Simulation summary

According to r²SCAN, a (112) slab of scheelite-type LaAsO₄ (O-terminated, with O, O and O beneath) has a surface energy of 0.9 J/m2. According to r²SCAN, a (100) slab of Hf₄CoP (hafnium cobalt phosphide) in P4/mcc, no. 124 (Hf-terminated, with Hf and Co beneath) has a work function of 3.6 eV. At the r²SCAN level, the (103) surface of MnPd7P2 in I4/mmm (ending in half a plane of Pd over Pd and Pd) shows a tensile surface stress averaged over directions of 1.3 N/m. According to r²SCAN, a (100) slab of W-Ga compound W₂Ga₅ in P4/mbm, no. 127 (terminated by a half-occupied layer of Ga, with Ga and W beneath) has a work function of 4.7 eV. According to r2SCAN with HSE06 band edges, H in an interstitial position in YBiO₃ (yttrium bismuth oxide) in R3c, no. 161 (under the most favorable growth conditions for the defect) (remark: further charges may be stable) has a formation energy with Fermi level in mid gap of 0.62 eV. According to r2SCAN+rVV10, SiBiP in P3m1 has an exfoliation energy of 27.4 meV/Å², an exfoliation energy of 95 meV/atom, a layer states at Fermi level of 0.15 per eV per atom, a layer step in vacuum level of 1.47 eV and a layer thickness between outermost nuclei of 3.73 Å. At the HSE level, a (110) slab of chalcopyrite CuBS₂ (S-terminated, with CuB beneath, from the bulk band edges) shows an electron affinity of 3.1 eV. At the r²SCAN level, CrRhSnO₆ (chromium rhodium tin oxide) in P4₂nm, no. 102 shows a nearest neighbours (Cr–O) of 1.91 Å, a nearest neighbours (Rh–O) of 1.95 Å and a nearest neighbours (Sn–O) of 2.03 Å.